First-principles data

compound & space group & case & theory & volume per atom [Å3/atom] \\
\hline
SnMoSe4 & P-6m2 & at 6 GPa & rev-vdW-DF2 & 20.6 \\
RuCu3Al8 & C222 & +1% biaxial strain in the (010) plane & PET-MAD-S 1.6 (machine-learned potential) & 15.0 \\